{"formula": "Ca2CoZn2", "sg": "Immm", "xc": "GGA-PBEsol", "mass density [g/cc]": 4.380, "average nearest-neighbor distance ⟨dNN⟩ [angstrom]": 2.670, "lattice parameter along the a axis [angstrom]": 4.053, "unit-cell parameter b [angstrom]": 5.538, "unit-cell parameter c [angstrom]": 9.117, "average Co-site bond length (4 nearest neighbors) [angstrom]": 2.407}
{"formula": "Cd2SrBa", "sg": "R3m, No. 160", "xc": "HSEsol", "theoretical energy gap [eV]": 0.0}